{"formula": "antifluorite PtK2Cl6", "sg": "Fm-3m, no. 225", "case": "(110) slab, 2 Cl termination above K2PtCl2", "xc": "r2SCAN+rVV10", "E_SS − E_V (filled surface states) [eV]": 0.19, "isotropic part of the surface stress tensor (positive for tension) [N/m]": 0.0}
{"formula": "CsCl-type CsI", "sg": "Pm-3m, no. 221", "case": "(100) slab, half a layer of Cs termination above I", "xc": "r2SCAN+rVV10", "E_SS − E_V (filled surface states) [eV]": 0.11, "isotropic part of the surface stress tensor (positive for tension) [N/m]": -0.2}
{"formula": "Zn3B2O6", "sg": "P-1, no. 2", "case": "(001) slab, O termination above ZnB", "xc": "DFT (r2SCAN)", "E_SS − E_V (filled surface states) [eV]": 0.33, "isotropic part of the surface stress tensor (positive for tension) [N/m]": -1.1}
{"formula": "Ba3CaSb2O9", "sg": "C2/c", "case": "(100) surface, ending in half a plane of O over half a plane of O and O", "xc": "DFT (r2SCAN)", "E_SS − E_V (filled surface states) [eV]": 0.54, "depth of empty surface states below the conduction band minimum [eV]": 0.45, "isotropic part of the surface stress tensor (positive for tension) [N/m]": -0.6}
{"formula": "ordered Sc0.5Al0.5N", "sg": "Pmc21, no. 26", "case": "(010) slab, ScN termination above Al", "xc": "DFT (r2SCAN)", "E_SS − E_V (filled surface states) [eV]": 0.21, "depth of empty surface states below the conduction band minimum [eV]": 1.25, "isotropic part of the surface stress tensor (positive for tension) [N/m]": 1.3}
{"formula": "SiP2O7", "sg": "P63/m, no. 176", "case": "(0001) slab, half a layer of Si termination above 3 O", "xc": "DFT (r2SCAN)", "E_SS − E_V (filled surface states) [eV]": 0.40, "depth of empty surface states below the conduction band minimum [eV]": 1.21, "isotropic part of the surface stress tensor (positive for tension) [N/m]": -0.2}
{"formula": "C6H12Ga4O18P6", "sg": "P-1", "case": "(10-1) surface, ending in half a plane of O over half a plane of H, half a plane of H, half a plane of O and CO", "xc": "r2SCAN+rVV10", "E_SS − E_V (filled surface states) [eV]": 1.26, "depth of empty surface states below the conduction band minimum [eV]": 0.63, "isotropic part of the surface stress tensor (positive for tension) [N/m]": 1.0}
{"formula": "FeI3O9", "sg": "P63, no. 173", "case": "(10-10) slab, O termination above O, I and O", "xc": "DFT (r2SCAN)", "E_SS − E_V (filled surface states) [eV]": 0.42, "isotropic part of the surface stress tensor (positive for tension) [N/m]": 0.1}
{"formula": "W2Ba3O9", "sg": "R-3c, no. 167", "case": "(10-11) slab, O (out of BaO2) termination above BaO (out of BaO2) and O", "xc": "DFT (r2SCAN)", "E_SS − E_V (filled surface states) [eV]": 0.22, "isotropic part of the surface stress tensor (positive for tension) [N/m]": 0.6}
{"formula": "CuBiO2", "sg": "C2/m, no. 12", "case": "(111) slab, O termination above O and Bi2Cu2", "xc": "DFT (r2SCAN)", "E_SS − E_V (filled surface states) [eV]": 0.22, "isotropic part of the surface stress tensor (positive for tension) [N/m]": 1.1}
{"formula": "In2TiO5", "sg": "Pnma", "case": "(100) surface, ending in O over In, O, O and InTi", "xc": "DFT (r2SCAN)", "E_SS − E_V (filled surface states) [eV]": 0.78, "isotropic part of the surface stress tensor (positive for tension) [N/m]": 1.4}
{"formula": "Ga2Ba4O7", "sg": "P21/c, no. 14", "case": "(010) slab, Ba termination above Ba2O", "xc": "DFT (r2SCAN)", "E_SS − E_V (filled surface states) [eV]": 0.28, "isotropic part of the surface stress tensor (positive for tension) [N/m]": 0.4}
{"formula": "rocksalt CsF", "sg": "Fm-3m, no. 225", "case": "(210) slab, half a layer of CsF termination above CsF", "xc": "DFT (r2SCAN)", "E_SS − E_V (filled surface states) [eV]": 0.23, "isotropic part of the surface stress tensor (positive for tension) [N/m]": 0.2}
{"formula": "NiMg5O6", "sg": "C2/m, no. 12", "case": "(10-1) slab, NiMg5O6 termination above NiMg5O6", "xc": "r2SCAN+U", "E_SS − E_V (filled surface states) [eV]": 0.23, "depth of empty surface states below the conduction band minimum [eV]": 0.80, "isotropic part of the surface stress tensor (positive for tension) [N/m]": 3.5}
{"formula": "CuEr3SiS7", "sg": "P63, no. 173", "case": "(11-20) slab, Er termination above ErS", "xc": "DFT (r2SCAN)", "remark": "4f levels left out", "E_SS − E_V (filled surface states) [eV]": 0.55, "depth of empty surface states below the conduction band minimum [eV]": 0.23, "isotropic part of the surface stress tensor (positive for tension) [N/m]": 0.3}
{"formula": "ZrP2S7", "sg": "Fddd, no. 70", "case": "(100) slab, S termination above S and S", "xc": "r2SCAN+rVV10", "E_SS − E_V (filled surface states) [eV]": 0.30, "isotropic part of the surface stress tensor (positive for tension) [N/m]": 0.1}
{"formula": "trirutile Ta2CoO6", "case": "(100) slab, 3 O termination above CoTa2", "xc": "r2SCAN+U", "E_SS − E_V (filled surface states) [eV]": 0.34, "isotropic part of the surface stress tensor (positive for tension) [N/m]": -0.1}
{"formula": "InSiO3", "sg": "P-31m", "case": "(10-11) surface, ending in O over O and In", "xc": "DFT (r2SCAN)", "E_SS − E_V (filled surface states) [eV]": 0.22, "depth of empty surface states below the conduction band minimum [eV]": 0.41, "isotropic part of the surface stress tensor (positive for tension) [N/m]": 0.3}
{"formula": "SnBa2F8", "sg": "C2/m, no. 12", "case": "(110) slab, F termination above Ba", "xc": "DFT (r2SCAN)", "E_SS − E_V (filled surface states) [eV]": 0.40, "isotropic part of the surface stress tensor (positive for tension) [N/m]": 1.0}
{"formula": "Li2ZnSiO4", "sg": "Pmn21", "case": "(010) surface, ending in Li2O2 over ZnSiO", "xc": "DFT (r2SCAN)", "E_SS − E_V (filled surface states) [eV]": 0.21, "isotropic part of the surface stress tensor (positive for tension) [N/m]": -0.1}
{"formula": "TiBi2O5", "sg": "Cmc21, no. 36", "case": "(100) slab, O termination above Bi, O and TiO", "xc": "DFT (r2SCAN)", "E_SS − E_V (filled surface states) [eV]": 0.23, "isotropic part of the surface stress tensor (positive for tension) [N/m]": 0.1}
{"formula": "zircon-type VErO4", "case": "(101) slab, Er termination above 2 O", "xc": "DFT (r2SCAN)", "remark": "4f levels left out", "E_SS − E_V (filled surface states) [eV]": 0.23, "isotropic part of the surface stress tensor (positive for tension) [N/m]": -0.2}
{"formula": "SrFe3O13P3", "sg": "P21/m, no. 11", "case": "(100) slab, O termination above 2 O", "xc": "r2SCAN+U", "E_SS − E_V (filled surface states) [eV]": 0.60, "isotropic part of the surface stress tensor (positive for tension) [N/m]": 0.1}
{"formula": "Y2WO6", "sg": "P212121", "case": "(011) surface, ending in half a plane of O over half a plane of O and WO", "xc": "DFT (r2SCAN)", "E_SS − E_V (filled surface states) [eV]": 0.56, "isotropic part of the surface stress tensor (positive for tension) [N/m]": -0.4}
{"formula": "α-GdB3O6", "case": "(10-1) slab, 2 O termination above B", "xc": "DFT (r2SCAN)", "E_SS − E_V (filled surface states) [eV]": 0.27, "depth of empty surface states below the conduction band minimum [eV]": 0.27, "isotropic part of the surface stress tensor (positive for tension) [N/m]": 2.1}
{"formula": "Ba3OS2", "sg": "P-3m1, no. 164", "case": "(10-11) slab, half a layer of O termination above Ba", "xc": "r2SCAN+rVV10", "E_SS − E_V (filled surface states) [eV]": 0.30, "isotropic part of the surface stress tensor (positive for tension) [N/m]": -0.7}
{"formula": "BaCa(CO3)2", "sg": "P321", "case": "(10-10) surface, ending in O over O and Ca", "xc": "DFT (r2SCAN)", "E_SS − E_V (filled surface states) [eV]": 0.47, "isotropic part of the surface stress tensor (positive for tension) [N/m]": -0.7}
{"formula": "ordered AgGaTe1.5S0.5", "sg": "C2, no. 5", "case": "(001) slab, half a layer of Te termination above Ag", "xc": "r2SCAN+rVV10", "E_SS − E_V (filled surface states) [eV]": 0.39, "isotropic part of the surface stress tensor (positive for tension) [N/m]": 0.2}
{"formula": "VSiO3", "sg": "C2/c, no. 15", "case": "(010) slab, VO2 termination above VSi2O2", "xc": "r2SCAN+U", "E_SS − E_V (filled surface states) [eV]": 0.19, "depth of empty surface states below the conduction band minimum [eV]": 0.94, "isotropic part of the surface stress tensor (positive for tension) [N/m]": 0.9}
{"formula": "LiHF2", "sg": "R-3m, no. 166", "case": "(10-14) slab, F termination above LiH", "xc": "DFT (r2SCAN)", "E_SS − E_V (filled surface states) [eV]": 0.56, "depth of empty surface states below the conduction band minimum [eV]": 0.23, "isotropic part of the surface stress tensor (positive for tension) [N/m]": -0.5}
{"formula": "ordered Ba0.25Sr0.75O", "sg": "Cmmm, no. 65", "case": "(201) slab, BaSr3O4 termination above BaSr3O4", "xc": "DFT (r2SCAN)", "E_SS − E_V (filled surface states) [eV]": 0.14, "depth of empty surface states below the conduction band minimum [eV]": 0.24, "isotropic part of the surface stress tensor (positive for tension) [N/m]": 1.7}
{"formula": "scheelite VLuO4", "case": "(112) slab, O termination above 2 O", "xc": "DFT (r2SCAN)", "E_SS − E_V (filled surface states) [eV]": 0.29, "isotropic part of the surface stress tensor (positive for tension) [N/m]": 1.0}